DFT results

Compound, Symmetry, System, Method, Remark, m_e* [m₀]
monoclinic C20H8S2, P21/c, under an applied pressure of 1.5 GPa, DFT (LDA), doubtful: the result may have an error that comes from the set-up or the analysis, 7.50
GeSe2, P41212, +4.5% shear strain between [100] and [001], DFT (r2SCAN), -, 0.58
orthorhombic Ta2ScLuN4O2, Fmm2, -, hybrid DFT (HSE06), doubtful, 0.54
rhombohedral SnIn2BaO6, R-3, lattice fixed to that of SrIn2SnO6, DFT (LDA), -, 0.32
trigonal YBaO6I, P312, -, DFT (r2SCAN), -, 0.60
CBr2OS, P21/c, -, rMS-RPBEl, doubtful, 2.54
rhombohedral PbLa2I2, R-3m, "under biaxial strain of +1% in the (001) plane, other dimensions fixed", vdW-DF3-opt1, -, 0.35
trigonal La2Cs2OSe3, P3m1, -, hybrid DFT (HSE06), -, 0.65
kyanite (Al2SiO5), P-1, "-2.4% strain along the [100] axis, no transverse cell relaxation", r2SCAN+D4, -, 0.43
rhombohedral MgGaInO4, R3m, "under biaxial strain of +1.6% in the (0001) plane, other dimensions fixed", optB88-vdW, -, 0.22
tetragonal Pb3SiO5, I4/mcm, -, DFT (r2SCAN), -, 0.59
C4H16Cl6N2Pt, Immm, -1.6% uniaxial strain along [100], HSE06+D3(BJ), doubtful, 1.43